Calculated properties

Crystal, Space group, System, Method, Remark, Result, measured
monoclinic BaCaTi2O6, No. 6, -, DFT-r2SCAN, -, calculated electronic band gap 2.5 eV, -
monoclinic In3GaSbAs3, No. 6, -, PET-OMAD-S (machine-learned potential), -, atomic volume 28 Å3/atom, -
Ag3Sb, Pmm2, +3% shear strain between [001] and [010], DFT-PBE, -, D(E) averaged from about 0.2 eV below to about 0.2 eV above E_F 0.293 states/eV per atom; average v_F 9.384 10⁵ m/s; ΔE vs. the undeformed cell 1.309 meV per atom; tangential stress 0.693 GPa, -
rock-salt ScN, No. 225, -1.6% [110] uniaxial strain, WC, -, D(E) averaged from about 0.2 eV below to about 0.2 eV above E_F 0.030 states/eV per atom, -
Sr2HfTiO6, I4/m, +2% uniaxial strain along [110], MACE-MPA-0 (machine-learned potential), -, "ΔE vs. the undeformed cell 3.725 meV per atom; σ (uniaxial, tension positive) 4.466 GPa", -
cubic Ba3GeTe4, No. 221, -, DFT-r2SCAN, doubtful: it includes the strain energy of another functional's geometry, ΔH_f -1.4 eV/atom, -
orthorhombic SbSBr, No. 62, -, r2SCAN+D3(BJ), -, effective mass of electrons 0.42 m_0, -
wurtzite GaP, -, -, LAK, -, effective mass of electrons 0.21 m_0, "GaP (F-43m): electron mass 0.25 m_e (n-type, cyclotron mass, B along [100], pulsed-field cyclotron resonance)"
hexagonal MoSeTe, No. 187, -, DFT (LDA), -, hole effective mass (harmonic mean over directions) 0.723 m_0; shear modulus (VRH average) 38.77 GPa; Hill-averaged Young's modulus 92.61 GPa; c11 168.4 GPa; c12 39.17 GPa, -
hexagonal CaCu5, No. 191, ε_biax = +0.5% in the (11-20) plane, PET-OMat-S (machine-learned potential), -, ΔE vs. the undeformed cell 0.343 meV per atom; mean in-plane stress (negative in compression) 0.723 GPa, -
orthorhombic InAl5P6, No. 25, -, DFT-r2SCAN, -, bulk modulus B_0 87 GPa, -
trigonal In4Te2SeS, No. 156, "+1% strain along the [11-20] axis, no transverse cell relaxation", PBE+D3, -, "ΔE vs. the undeformed cell 0.524 meV per atom; σ (uniaxial, tension positive) 0.538 GPa", -